Calculated properties

GGA-PBEsol gives a neutral missing Ga atom (site 4 of 6) in InGa6As3Sb4 [Imm2, No. 44] (supercell size: 28 atoms, reference: pure elements) a formation energy of 3.05 eV.
BEEF-vdW predicts that a neutral missing N atom (site 1 of 8) in YSc6InN8 [R3m, No. 160] (supercell size: 48 atoms, reference: pure elements) (remark: doubtful: it includes the strain energy of another functional's geometry) has a formation energy of 3.23 eV.